DFT results

Q: What does r2SCAN + spin-orbit coupling give for CeCo9Ge4 (I4/mcm)?
A: The theoretical maximum energy product is 132 kJ/m³.